{"compound": "ZnIr₅Ta₄", "space_group": "P4/mmm", "system": "neutral point defect Zn_{Ta} (site 2 of 2), supercell size: 40 atoms", "method": "BEEF-vdW", "density of states within about 0.4 eV of the Fermi level [states/eV per atom]": 0.643}
{"compound": "CaYAgCu", "space_group": "F-43m", "system": "neutral Ag-on-Ca antisite, 32-atom cell", "method": "PBEsol", "density of states within about 0.4 eV of the Fermi level [states/eV per atom]": 0.701}
{"compound": "ordered Hf₀.₅Zr₀.₅GeAs", "space_group": "P4mm", "system": "point defect P_{As} (5-fold site), site fraction 1/8", "method": "r²SCAN", "density of states within about 0.4 eV of the Fermi level [states/eV per atom]": 0.308}
{"compound": "Ta₃B₄", "space_group": "Immm", "system": "point defect In_{Ta} (7-fold site), doped with 16.7% indium", "method": "PBEsol", "density of states within about 0.4 eV of the Fermi level [states/eV per atom]": 0.230}
{"compound": "NiPd₂Se₄", "space_group": "Imma", "system": "neutral point defect V_{Ni}, supercell size: 28 atoms", "method": "HSE06", "density of states within about 0.4 eV of the Fermi level [states/eV per atom]": 0.399}
{"compound": "Ga₂V₄BC", "space_group": "Pm", "method": "MS-B86bl", "density of states within about 0.4 eV of the Fermi level [states/eV per atom]": 0.497}
{"compound": "InAu₃Sb₂", "space_group": "Cmcm", "method": "GAM", "density of states within about 0.4 eV of the Fermi level [states/eV per atom]": 0.377}
{"compound": "Al₂ZnPtCa", "space_group": "I4mm", "method": "r²SCAN", "density of states within about 0.4 eV of the Fermi level [states/eV per atom]": 0.462}
{"compound": "Sn₅RhLa", "space_group": "P4/mmm", "system": "neutral point defect Rh_{La}, supercell size: 28 atoms", "method": "HSE06", "density of states within about 0.4 eV of the Fermi level [states/eV per atom]": 0.358}
{"compound": "CsCl-type RuV", "system": "point defect Mn_{V}, site fraction 1/16", "method": "r²SCAN+rVV10", "density of states within about 0.4 eV of the Fermi level [states/eV per atom]": 0.951, "spin polarisation near the Fermi level [%]": 55.92, "net spin moment of the cell [μB]": 15.2, "largest spin moment on one atom [μB]": 3.883}
{"compound": "Pd₃ZrGe₂", "space_group": "Pmc2₁", "system": "point defect Hf_{Zr}, site fraction 1/4", "method": "HSE06", "density of states within about 0.4 eV of the Fermi level [states/eV per atom]": 0.391}
{"compound": "Al₁₃Ba₇", "space_group": "P3̄m1", "system": "point defect Sr_{Ba} (site 2 of 4), site fraction 1/14", "method": "HSE06", "density of states within about 0.4 eV of the Fermi level [states/eV per atom]": 0.373}
{"compound": "MoZrN₂", "space_group": "P6̄m2", "system": "point defect S_{N} (next to 3 Mo and 2 Zr), site fraction 1/16", "method": "LDA", "density of states within about 0.4 eV of the Fermi level [states/eV per atom]": 0.478}
{"compound": "PtCu3Al3", "space_group": "R3m", "system": "neutral Al vacancy (next to 6 Al and 6 Cu), 28-atom cell", "method": "r²SCAN", "density of states within about 0.4 eV of the Fermi level [states/eV per atom]": 0.356}
{"compound": "Au4CuGa2", "space_group": "Pbam", "method": "vdW-DF3-opt2", "density of states within about 0.4 eV of the Fermi level [states/eV per atom]": 0.302}
{"compound": "VTi₃C₂", "space_group": "P6₃/mmc", "method": "SG4", "remark": "doubtful: the cells may differ in a second way, such as a distortion that only some of them made, so their differences needn't come from the stated change", "density of states within about 0.4 eV of the Fermi level [states/eV per atom]": 0.755}